{"formula": "RuAl", "sg": "Pm-3m", "case": "bound F–vacancy pair, with the vacancy on the Ru site,, F with 2 Al and 2 Ru neighbors, including Ru vacancy formation, chemical potentials from gaseous F2 for F and the pure element for Ru", "xc": "r2SCAN+rVV10 on rescaled r2SCAN geometries", "remark": "not checked against measurements", "dissolution energy neglecting zero-point vibrations [eV]": -0.33, "E_sol incl. r2SCAN ZPE [eV]": -0.32}
{"formula": "hydrogen-containing amorphous carbon (36 at.% H, cell formula C96H54)", "case": "one CH4 molecule, lowest-energy site in one cell, centered 2.25 Å from the nearest atom of the pristine glass, shortest H–H contact 1.80 Å", "xc": "r2SCAN+rVV10", "remark": "not checked against measurements; the glass is a bond-switching model", "E(host + dissolved gas) − E(host) − E(free gas) [eV]": -0.01, "ZPE correction to the solution energy [eV]": 0.10}
{"formula": "WC", "sg": "P-6m2", "case": "ruthenium-on-carbon substitution, chemical potentials bounded by the elemental phases or spontaneous vacancy formation, competing compounds not considered", "xc": "optB86b-vdW on r2SCAN geometries", "remark": "not checked against measurements", "Ru impurity formation energy in the W-rich limit, referenced to bulk Ru [eV]": 7.30, "Ru impurity formation energy in the C-rich limit, referenced to bulk Ru [eV]": 7.79}
{"formula": "SiO2 glass with six Si atoms per OH group (represented by Si36O75H6)", "case": "one HCl molecule, most favorable site in one cell, center to nearest glass atom 2.8 Å before insertion, shortest contact after insertion 1.86 Å for H–O", "xc": "rev-vdW-DF2 on r2SCAN+rVV10 geometries", "remark": "not checked against measurements; the glass is a bond-switching model", "E(host + dissolved gas) − E(host) − E(free gas) [eV]": -0.40}
{"formula": "WSi2", "sg": "I4/mmm", "case": "ruthenium interstitial defect", "xc": "optB86b-vdW on r2SCAN geometries", "remark": "not checked against measurements; may not be converged with the cell's size", "solution energy of Ru relative to bulk Ru [eV]": 5.02}
{"formula": "amorphous phase of TiO2", "case": "one H2 molecule, most favorable site in one cell, center to nearest glass atom 2.49 Å before insertion, shortest contact after insertion 2.33 Å for H–O", "xc": "PBE0-D3(BJ) on r2SCAN+rVV10 geometries", "remark": "not checked against measurements; a learned potential made the glass", "E(host + dissolved gas) − E(host) − E(free gas) [eV]": -0.02}
{"formula": "porous organosilicate glass (SiCOH) with two methyl groups to three Si (modelled as Si27C18O45H54)", "case": "one CO2 molecule, at one cell's lowest site, centred 2.71 Å from the nearest atom of the undisturbed glass, closest contact O to H 2.76 Å", "xc": "PBE0-D3(BJ) on r2SCAN+rVV10 geometries", "remark": "not checked against measurements; the glass is a bond-switching model", "E(host + dissolved gas) − E(host) − E(free gas) [eV]": -0.40}
{"formula": "P2O5-SiO2 glass with an atomic ratio Si:P of 8:1 (model composition Si32P4O74)", "case": "one H2O molecule, most favorable site in one cell, center to nearest glass atom 2.16 Å before insertion, shortest contact after insertion 1.70 Å for H–O", "xc": "PBE0-D3(BJ) on r2SCAN+rVV10 geometries", "remark": "not checked against measurements; the glass is a bond-switching model", "E(host + dissolved gas) − E(host) − E(free gas) [eV]": -0.46}
{"formula": "an extra Al atom in amorphous TeO2", "case": "charge +3, Fermi level at mid-gap, mean over cells' lowest sites", "xc": "HSE06 on r2SCAN geometries", "remark": "not checked against measurements; a learned potential made the glass", "solution energy relative to a free aluminum atom [eV]": -9.05}
{"formula": "an extra Cu atom in amorphous Ta2O5", "case": "charge +1, Fermi level at mid-gap, mean over cells' lowest sites", "xc": "DD-PBE0 on r2SCAN geometries", "remark": "not checked against measurements; a learned potential made the glass", "solution energy relative to a free copper atom [eV]": -3.27}
{"formula": "Al_i in amorphous Al2SiO5", "case": "total charge +1, EF halfway between the band edges, sample mean over cells with the metal at each cell's lowest-energy site", "xc": "HSE06 on r2SCAN geometries", "remark": "not checked against measurements; a learned potential made the glass", "solution energy relative to a free aluminum atom [eV]": -3.90}
{"formula": "B- and P-doped silica glass with B:P:Si = 3:2:14 (simulated as Si28B6P4O75)", "case": "one CO2 molecule, lowest-energy site in one cell, centered 2.8 Å from the nearest atom of the pristine glass, shortest O–O contact 2.78 Å", "xc": "r2SCAN on r2SCAN+rVV10 geometries", "remark": "not checked against measurements; the glass is a bond-switching model", "E(host + dissolved gas) − E(host) − E(free gas) [eV]": -0.10}
{"formula": "TiTaN2", "sg": "I4_1/amd", "case": "lithium interstitial defect, atomically ordered alloy", "xc": "RPBE on r2SCAN geometries", "remark": "not checked against measurements", "solution energy of Li relative to bulk Li [eV]": 3.79}
{"formula": "Si32C16O48H32 supercell representing OSG (SiCOH) with one CH2 bridge per three oxygen bridges", "case": "one H2O molecule, most favorable site in one cell, center to nearest glass atom 2.19 Å before insertion, shortest contact after insertion 1.96 Å for H–O", "xc": "PBE0-D3(BJ) on r2SCAN+rVV10 geometries", "remark": "not checked against measurements; the glass is a bond-switching model", "E(host + dissolved gas) − E(host) − E(free gas) [eV]": -0.47}
{"formula": "RuTi", "sg": "Pm-3m", "case": "molybdenum-on-titanium substitution", "xc": "RPBE on r2SCAN geometries", "remark": "not checked against measurements", "E_sol(Mo), μ_Mo = E_bulk(Mo), μ_Ti = E_bulk(Ti) [eV]": 1.91}
{"formula": "Ru_i in amorphous TiN", "case": "largest interstitial voids as initial sites, relaxed, arithmetic mean over sites", "xc": "PBEsol on r2SCAN geometries", "remark": "not checked against measurements; a learned potential made the glass; the glass settled further at some sites", "solution energy referenced to bulk Ru [eV]": 0.75}